Computed values

Compound	Symmetry	System	Functional	Remark	Hf-177 isotropic HFCC [MHz]	Axial hyperfine constant b of hafnium-177 with A∥ = a + 2b [MHz]
monoclinic HfO2	P21/c	La on Hf's site next to interstitial H, charge -1, spin 1/2, about C1 symmetry, nucleus: Hf with 7 O at 2.03 to 2.26 Å and 1 H at 2.37 Å, with the most spin	DD-PBE0 on HSE06 geometries	hardly checked against measurements for such a metal; this charge is never the stable one; the orbital term is left out, and may be large; the isotropic part lacks core polarization	-17.3	7.53